Computed values

crystal, system, theory, remark, H(TS) − H(separated reactants) at 298 K on the singlet (S = 0) surface [kJ mol⁻¹]
gas-phase reaction SiCl3(CH2CH2CH3) + Si(NH2)4 → SiCl2(NH2)(CH2CH2CH3) + SiCl(NH2)3, second reactant: a molecular model of an amino group; surface modeled: silicon nitride, ωB97M-V//ωB97X-D3(BJ), "not checked against measurements; part of the path wasn't followed, so the barrier may be higher", 63.0